Calculated properties

Mg3CdO4 (space group Pm-3m)
functional: revTPSS
formation energy: -2.2 eV per atom

rhombohedral GeBi2Te4 (space group No. 166), 2D sheet, 1-layer slab
functional: PET-MAD-S 1.6 (machine-learned potential)
remark: doubtful: it includes the strain energy of another functional's geometry
formation energy: -0.2 eV per atom